Computed values

Compound & Symmetry & System & Method & Remark & ΔE$_{sub}$ [eV] \\
\hline
CoPtSi$_4$ & #166 & Fe$_{Co}$ defect, 1 out of 4 & MACE-MPA-0 (machine-learned potential) & - & 0.42 \\
Zr$_3$Ge$_3$N$_8$ & #5 & Al$_{Ge}$ defect (site 2 of 2), 1 out of 6 & TPSS & doubtful: it includes the strain energy of another functional's geometry & -1.27 \\